1. Ca6TaO8(100) slab (Fm-3m, no. 225), outermost layer O, subsurface Ca4O2: DFT-r2SCAN workfunction 2.88 eV
2. Ni2.667Zn0.333V2O8 (Cmce), random alloy: r2SCAN+U heat of formation -1.92 eV atom⁻¹
3. corundum (alumina), vacant O site: PBE0 metastable (0/1-) thermodynamic transition level above the valence band edge 8.30 eV, metastable (1-/2-) thermodynamic transition level above the valence band edge 8.25 eV
4. pyrite-type manganese ditelluride, neutral vacant Te site, Te-rich: r2SCAN+rVV10 formation enthalpy 1.39 eV
5. BaGd2O4 (Fd-3m, no. 227): DFT-r2SCAN mean atomic volume 18.3 A^3/atom
6. WMoNiB2(001) slab (Imm2, no. 44), outermost layer W, subsurface Mo: DFT-r2SCAN workfunction 4.78 eV
7. InCrSe3 (Cmc2_1, no. 36): r2SCAN+rVV10 minimum In–Se interatomic distance 2.53 angstrom, minimum Cr–Se interatomic distance 2.55 angstrom
8. AgCuBrCl2 (P-1, no. 2): r2SCAN+rVV10 mean atomic volume 22.0 A^3/atom
9. Sr4MnTiO8 (Cmmm, no. 65), neutral vacant Sr site, site 4i at 0 0.35 0, Sr-rich: r2SCAN+U ΔM_tot 2 μ_B
10. SnO0.256S1.744 (P-3m1, no. 164), randomly mixed alloy: DFT-HSE06 computed band gap 2.55 eV
11. ordered CdTe0.75S0.25 (Pmn2_1, no. 31), vacant S site: DD-RSH-CAM (2+/0) thermodynamic transition level above the valence band edge 0.85 eV, (2+/0) thermodynamic transition level below the conduction band edge 1.20 eV
12. Zn2SnSe4 (I-4), Li on Zn's site, site 2a at 0 0 0: DFT-HSE06 (0/1-) thermodynamic transition level above the valence band edge 0.07 eV, (0/1-) thermodynamic transition level below the conduction band edge 1.70 eV
13. α-quartz SiO2 (P3221), C on O's site next to S on O's site: PBE0 (remark: C_O–S_O(+3) may not be converged) pair binding energy ((C_O–S_O)^••• from C_O^•• + S_O^•, positive if bound) 0.73 eV
14. LiBa3Ru2O9(110) slab (Cmcm, no. 63), outermost layer Li0.5Ba (out of Li2Ba2), subsurface O, from the bulk band edges: DFT-r2SCAN E_vac − E_CBM 3.71 eV
15. AgCuCdSiSe4 (I-4), In on Cd's site, in the growth that favours it most: r2SCAN with HSE06 band edges formation energy with the Fermi level at midgap 0.42 eV
16. Ba2Ca2Bi2O(210) slab (I4/mmm, no. 139), outermost layer Ba2Ca2Bi2O, subsurface Ba2Ca2Bi2O: r2SCAN+rVV10 directionally averaged tensile surface stress 0.2 N/m
17. Nb3Ga2(100) slab (P4/mbm, no. 127), outermost layer Nb, subsurface Ga: DFT-r2SCAN workfunction 3.58 eV
18. Sm3Au3Bi4 (I-43d, no. 220), substitutional O on the Bi site: r2SCAN+rVV10 with HSE06 band edges (remark: further charges may be stable; 4f levels left out) (1+/1-) thermodynamic transition level above the valence band edge 0.29 eV, (1+/1-) thermodynamic transition level below the conduction band edge 0.48 eV, (1-/2-) thermodynamic transition level above the valence band edge 0.59 eV, (1-/2-) thermodynamic transition level below the conduction band edge 0.18 eV, (2-/3-) thermodynamic transition level above the valence band edge 0.69 eV, (2-/3-) thermodynamic transition level below the conduction band edge 0.08 eV
19. Rb2(OH)Br (P2_1/m, no. 11), Rb interstitial: r2SCAN+rVV10 with HSE06 band edges (1+/0) thermodynamic transition level above the valence band edge 4.87 eV, (1+/0) thermodynamic transition level below the conduction band edge 0.18 eV
20. BaLa2ZnO5(101) slab (I4/mcm, no. 140), outermost layer half a layer of O, subsurface La: DFT-r2SCAN change in distance of the outermost O atoms from the slab midplane on relaxation -0.30 angstrom
21. Sr3AlP3 (Cmce, no. 64), substitutional Si on the Al site: r2SCAN+rVV10 with HSE06 band edges (remark: further charges may be stable) (1+/0) thermodynamic transition level above the valence band edge 1.76 eV, (1+/0) thermodynamic transition level below the conduction band edge 0.03 eV
22. Ba3Pt2O7(010) slab (Cc, no. 9), outermost layer 3 O, subsurface Ba3Pt3O2: DFT-r2SCAN E_surf 0.76 J/m2
23. MgSe0.378Te0.622 (F-43m, no. 216), randomly mixed alloy: DFT-HSE06 computed SOC-corrected band gap 2.88 eV, computed bowing constant of the band gap 1.57 eV
24. Sc2FeSi2(001) slab (C2/m, no. 12), outermost layer Sc, subsurface Si: DFT-r2SCAN on-site magnetic moment μ of the outermost Fe atoms 2.10 μ_B
25. TlYI4 (C2/m, no. 12): r2SCAN+rVV10 mean atomic volume 42.9 A^3/atom
26. BaYAgSe3 (Cmcm, no. 63), interstitial H atom: DFT-HSE06 (1+/1-) thermodynamic transition level above the valence band edge 1.31 eV, (1+/1-) thermodynamic transition level below the conduction band edge 0.76 eV
27. Zr6O(0001) slab (P-31m, no. 162), outermost layer half a layer of O, subsurface 3 Zr: DFT-r2SCAN directionally averaged tensile surface stress 1.0 N/m
28. Ca3La2Si4(100) slab (P2_1/c, no. 14), outermost layer Si, subsurface La, from the bulk band edges: DFT-r2SCAN valence band maximum below the vacuum level 4.49 eV
29. rocksalt lead telluride(111) slab (Fm-3m, no. 225), outermost layer half a layer of Te, subsurface Pb, from the bulk band edges: r2SCAN+rVV10 E_vac − E_CBM 4.19 eV; vs measured: PbTe (Fm-3m): electron affinity 4.6 eV
30. Hf2Ta2C3 (C2/m), (001) surface, ending in Hf over C: DFT-r2SCAN directionally averaged tensile surface stress 2.4 N/m
31. huntite CaMg3(CO3)4, substitutional Mn on the Mg site: r2SCAN with HSE06 band edges unpaired electron count at charge +2 3, unpaired electron count at charge +1 4, unpaired electron count at charge 0 5, unpaired electron count at charge -1 4
32. ordered ZnTe0.5Se0.5(010) slab (Cm, no. 8), outermost layer Zn2TeSe, subsurface Zn2TeSe, from the bulk band edges: DFT-HSE06 E_vac − E_CBM 3.66 eV